Simulation summary

Hf2Pt5Au (P-62m) by DFT (r2SCAN) => V/N 16 Å^3/atom
Si: silicon with 1 As and 2 Ga added, and 1 Si removed, structure aebfbc by our DFT code (PBEsol) => total energy change from the initial state -0.38 eV
Cs2LiScBr6 (P63mc) by r²SCAN+rVV10 => density 4.21 g cm⁻³, energy relative to competing phases -18 meV atom⁻¹, cohesive energy E_c 3.66 eV/atom
LuIr₂Ge₂ (I4/mmm, #139) by r²SCAN+rVV10 => E_form -0.8 eV/atom
ThB (Fm-3m, #225) by r²SCAN+rVV10 => density 9.69 g cm⁻³, cohesive energy E_c 6.28 eV/atom, N(E_F) 1.125 per eV per atom
Sn impurity in Al₃₀Ga₁₆B₂N₄₈ by HSE (32% exact exchange) with Kumagai-Oba charge correction => depth of the (+/−) level 0.281 eV, U (correlation energy) -0.0548 eV, optical ionisation energy 1.46 eV
ZnTe, doped with 10^18 cm⁻³ Cu, grown at 850 °C with anion share 1 by VASP (PBEsol with hybrid band edges) => base-10 logarithm of the hole concentration per cm³ 17.55, base-10 logarithm of the equilibrium solubility in cm⁻³ 19.72, supersaturation of the dopant -0.648 eV
RhPt₅Sn₂ (I4mm, #107) by DFT (r2SCAN) => net magnetic moment μ 0.0 μB per atom
LuCuAs₂ (P4/nmm, #129) by DFT (r2SCAN) => E_form -0.8 eV/atom
K3VO4 (Pnma) by DFT (r2SCAN) => density 2.77 g cm⁻³, cohesive energy E_c 4.70 eV/atom
RbLuZnTe₃ (Cmcm, #63) by r²SCAN+rVV10 => density 5.96 g cm⁻³, energy relative to competing phases -7 meV atom⁻¹, cohesive energy E_c 3.66 eV/atom
ScPS₄ (scandium thiophosphate) (C2/m, #12) by hybrid DFT (HSE06) => calculated minimum direct band gap 2.52 eV